Computed values

crystal, symmetry, case, theory, remark, result, experimental value
Ag5TiS4, P-1, -, r²SCAN+rVV10, -, crystallographic density D_x 6.09 g/cm^3; E_compound − E_competing phases 48 meV per atom; cohesive energy E_c 3.78 eV per atom, -
trigonal MgAl3O, "P3m1, #156", -, DFT-r2SCAN, -, net magnetization 0.00 μB per atom, -
triclinic W4CrFePtCu, "P-1, #2", -, DFT-r2SCAN, -, site magnetic moment (max.) 3.21 μB; Fermi-level spin polarization magnitude 10 %; energy advantage of parallel spin alignment over the best alternative arrangement -111 meV per magnetic atom, -
orthorhombic MnPoO3, "Ibca, #73", -, r²SCAN+U, -, crystallographic density D_x 7.31 g/cm^3; E_compound − E_competing phases 102 meV per atom, -
monoclinic CaAlC2, "P21/m, #11", -, r²SCAN+rVV10, -, average volume per atom 13.3 Å3/atom, -
Mn3CoSb5, C2/m, -, r²SCAN+rVV10, the magnetic order is undecided, site magnetic moment (max.) 3.72 μB; saturation magnetisation μ_0M_s 0.66 T; Fermi-level spin polarization magnitude 24 %; energy advantage of parallel spin alignment over the best alternative arrangement 4 meV per magnetic atom, -
MgScSbO5, Cmc21, -, "PET-MAD, harmonic, on a structure that the potential relaxed and DFT didn't", -, "minimum optical mode frequency at Γ from a machine-learning force field (MLFF, imaginary modes negative) 97 1/cm; ML-potential frequency of the top Gamma-point phonon excluding the LO shift 800 1/cm; minimum phonon frequency over cell-doubling q-points with a machine-learned interatomic potential (negative values denote imaginary frequencies) 63 1/cm; largest imaginary phonon frequency from a machine-learning potential (given as negative, 0 if none) 0 1/cm; MLIP maximum phonon frequency 827 1/cm; average phonon frequency from a machine-learning interatomic potential 389 1/cm", -
triclinic Cu2Sn3SiN4, "P-1, #2", -, r²SCAN+rVV10, -, formation enthalpy -0.17 eV per atom, -
trigonal Sr5Nb4O15, "P-3c1, #165", -, r²SCANh, -, energy released on reacting with solid Si 1.48 eV per Si atom, -
trigonal BiPo2O5F, "P3m1, #156", -, DFT-HSE06, -, computed E_gap 3.05 eV, -
monoclinic Cr6Se2S7, "Cc, #9", -, r²SCAN+rVV10, -, average volume per atom 17.6 Å3/atom, -
monoclinic tin monoxide, "P21/c, #14", -, r²SCAN+U+rVV10, -, net magnetization 0.00 μB per atom, -
ZrGaSi2, Pmma, -, DFT-r2SCAN, -, average volume per atom 17.3 Å3/atom, -
orthorhombic RhSiSb, "Cmce, #64", -, r²SCAN+rVV10, -, crystallographic density D_x 7.84 g/cm^3; E_compound − E_competing phases 328 meV per atom; cohesive energy E_c 4.73 eV per atom; density of states at the Fermi level 0.47 per eV per atom, -
tetragonal MnTiNbN2, "P4/nmm, #129", -, DFT-r2SCAN, -, formation enthalpy -1.23 eV per atom, -
trigonal Mg2InC, "P-3, #147", -, DFT-r2SCAN, -, computed E_gap 0.00 eV, -
monoclinic Co3Ag3Sb4, "Pm, #6", -, r²SCAN+rVV10, -, average volume per atom 18.5 Å3/atom, -
SbSe3, C2, -, r²SCAN+rVV10, -, crystallographic density D_x 5.65 g/cm^3; E_compound − E_competing phases 24 meV per atom; cohesive energy E_c 2.88 eV per atom, -
rhombohedral HfNbFe3Cu, "R3m, #160", -, DFT-r2SCAN, -, average volume per atom 13.9 Å3/atom, -
orthorhombic PNF2(310) surface, "Cmc21, #36", -, r²SCAN+rVV10, -, surface energy 0.12 J m⁻², -
MgMn3CoNi3, Pmmm, -, DFT-r2SCAN, -, crystallographic density D_x 7.10 g/cm^3; E_compound − E_competing phases 19 meV per atom; cohesive energy E_c 3.99 eV per atom; density of states at the Fermi level 0.18 per eV per atom, -
tetragonal MgIn2SnP4, "I-42m, #121", "light: sun, lifetime: 1, gap: HSE06, bands: semilocal", AMSET (on r²SCAN's bands), -, electron drift mobility in the PV cell 1248.5 cm²/Vs; μ_p in the cell 89.6 cm²/Vs, -
cubic La2Rh3Bi2, "I213, #199", -, DFT-r2SCAN, -, bulk elastic modulus 69 GPa, -
monoclinic CuFeHf2O6, "P21/c, #14", -, r²SCAN+U, -, energy advantage of parallel spin alignment over the best alternative arrangement -139 meV per magnetic atom, -
Cs2Cm2O5, Pbam, -, DFT-r2SCAN, -, average volume per atom 20.4 Å3/atom, -
RuV2O5, C2/c, -, r²SCAN+U, the magnetic order is undecided, site magnetic moment (max.) 1.28 μB; saturation magnetisation μ_0M_s 0.28 T; Fermi-level spin polarization magnitude 100 %, -
monoclinic Mg3SbP, "C2/m, #12", -, HSE06+D3, -, average volume per atom 23.6 Å3/atom, -
monoclinic K3BSe3, "P21/m, #11", -, r²SCAN+rVV10, -, formation enthalpy -1.07 eV per atom, -
hexagonal Ca3FeO5, "P63/mmc, #194", -, DFT-r2SCAN, the magnetic order is undecided, net magnetization 0.00 μB per atom, -
monoclinic Bi2Mg10Te7, "P21, #4", -, r²SCAN+rVV10, -, average volume per atom 32.6 Å3/atom, -
MnP-type cobalt monophosphide, -, -, DFT-PBEsol, -, formation enthalpy -0.72 eV per atom, formation enthalpy = -146 kJ/mol (298 K)
YScMnNiIr, I4/mmm, -, DFT-r2SCAN, -, crystallographic density D_x 7.76 g/cm^3; E_compound − E_competing phases 148 meV per atom; cohesive energy E_c 5.11 eV per atom; density of states at the Fermi level 0.47 per eV per atom, -